DFT results

According to DFT-r2SCAN, YbTe3O8 (P-1) has an average Bader charge of Yb of 2.03 e, an average Bader charge of Te of 2.65 e and an average Bader charge of O of -1.25 e. According to r²SCAN+rVV10, tin monosulfide (SnS) (P63mc) has an average Bader charge of Sn of 0.97 e and an average Bader charge of S of -0.97 e. According to r²SCAN+rVV10, CaTe2 (I4/mcm) has an average Bader charge of Ca of 1.46 e and an average Bader charge of Te of -0.73 e. According to DFT-r2SCAN, stranskiite (CuZn2(AsO4)2) has an average Bader charge of Cu of 1.25 e, an average Bader charge of Zn of 1.42 e, an average Bader charge of As of 2.83 e and an average Bader charge of O of -1.22 e. According to DFT-r2SCAN, La3Pt2Au3 (Cmcm) has an average Bader charge of La of 1.62 e, an average Bader charge of Pt of -1.08 e and an average Bader charge of Au of -0.90 e. At the DFT-r2SCAN level, Sc4CoRu2In (R-3m) shows an average Bader charge of Sc of 1.47 e, an average Bader charge of Co of -1.14 e, an average Bader charge of Ru of -1.91 e and an average Bader charge of In of -0.94 e. At the DFT-r2SCAN level, CaAg3In2 (C2/m) shows an average Bader charge of Ca of 1.41 e, an average Bader charge of Ag of -0.46 e and an average Bader charge of In of -0.01 e. According to DFT-r2SCAN, CaAg2In2 (C2/m) has an average Bader charge of Ca of 1.43 e, an average Bader charge of Ag of -0.66 e and an average Bader charge of In of -0.06 e. According to DFT-r2SCAN, YTa3O9 (P1) has an average Bader charge of Y of 2.27 e, an average Bader charge of Ta of 3.07 e and an average Bader charge of O of -1.27 e. At the DFT-r2SCAN level, Sc2Mg2Ru (I4/mmm) shows an average Bader charge of Sc of 1.35 e, an average Bader charge of Mg of -0.12 e and an average Bader charge of Ru of -2.46 e. According to DFT-r2SCAN, RhSbSe (Pca21) has an average Bader charge of Rh of -0.19 e, an average Bader charge of Sb of 0.62 e and an average Bader charge of Se of -0.44 e. At the r²SCAN+rVV10 level, K3Y3ThTe8 (R-3m) shows an average Bader charge of K of 0.80 e, an average Bader charge of Y of 1.88 e, an average Bader charge of Th of 2.07 e and an average Bader charge of Te of -1.26 e.